rock-salt magnesia, defect pair of B on the Mg site and Ti on the Mg site, charge +1, spin 1, about C1 symmetry, nucleus: Mg with 5 O at 2.01 to 2.10 Å, 3.05 Å from the atom with the most spin by HSE06 hybrid DFT => ²⁵Mg quadrupolar coupling constant C_Q 7.93 MHz, quadrupole asymmetry parameter 0.19, integrated spin magnetization in the atom's Voronoi volume 0.025 electrons, s-orbital spin population in the atom's PAW sphere 0.001 electrons, local p-channel spin population (PAW-sphere projection) 0.002 electrons, d-orbital spin population in the atom's PAW sphere 0.002 electrons